1. BaO<sub>6</sub>PbZr<sub>2</sub> (space group P4/mmm): DFT-PBEsol (remark: doubtful) effective mass of electrons 0.91 mₑ
2. Ba<sub>2</sub>O<sub>9</sub>SrTi<sub>3</sub> (space group P4mm): DFT (r2SCAN) effective mass of electrons 0.64 mₑ
3. MgZnSi2O6 (space group C2/c), +0.75% shear strain between [100] and [010]: DFT-PBEsol effective mass of electrons 0.45 mₑ
4. PbSi3C4 (space group P3m1): GFN1-xTB (tight binding) effective mass of electrons 0.54 mₑ
5. Cl<sub>2</sub>Se<sub>3</sub> (space group P2<sub>1</sub>/c): r²SCAN+D3(BJ) (remark: doubtful) effective mass of electrons 0.95 mₑ
6. Mo<sub>3</sub>S<sub>3</sub>Te<sub>5</sub>W (space group Pm), +0.8% biaxial strain in the (001) plane: DFT-PBEsol effective mass of electrons 0.63 mₑ
7. GaNaTe2 (space group I-42d): DFT (r2SCAN) effective mass of electrons 0.25 mₑ
8. Ge<sub>2</sub>HfO<sub>8</sub>Ti (space group Pm), +2.4% uniaxial strain along [010], other dimensions held: GLLB-SC (remark: doubtful) effective mass of electrons 6.34 mₑ
9. MgIn2HfO6 (space group P-3m1), +2.25% uniaxial strain along [11-20], other dimensions held: optB88-vdW effective mass of electrons 0.30 mₑ
10. Ca2PCl (space group P3m1): GLLB-SC effective mass of electrons 0.76 mₑ
11. Al<sub>4</sub>SSe<sub>3</sub> (space group Cm), on the lattice of Ga4Se3S: DFT (LDA) (remark: doubtful) effective mass of electrons 0.37 mₑ
12. AsClTi (space group P3m1): TASK effective mass of electrons 2.34 mₑ
13. MgO<sub>3</sub>Zn<sub>2</sub> (space group C2/m), -0.75% biaxial strain in the (001) plane: DFT-PBEsol effective mass of electrons 0.23 mₑ
14. K5AuO2I2 (space group Pbam), at 4 GPa: PBE+D3(BJ) effective mass of electrons 0.64 mₑ
15. ZrMoO5 (space group Pm): DFT-PBEsol (remark: doubtful) effective mass of electrons 0.87 mₑ
16. Ba<sub>3</sub>HfO<sub>9</sub>Ti<sub>2</sub> (space group P4/mmm), at 15 GPa: WC effective mass of electrons 0.58 mₑ